DFT results

With PBE, we obtain for MnZrSiH in P4/nmm an elastic shear modulus of 90 GPa and an E of 227 GPa. With r²SCAN, we obtain for FeC2N4H2 in Pnnm a maximum local magnetic moment of 3.36 μ_B and a magnetization of 0.00 T.